With PET-OMat-S (machine-learned potential), we obtain for NaAgP4Bi2Se12 (P1) (remark: doubtful: the cell and its end members may not have kept one structure) an excess enthalpy over a mechanical mixture of P21 NaP$_2$BiSe$_6$ and P21 AgP$_2$BiSe$_6$ of 1.361 meV/atom.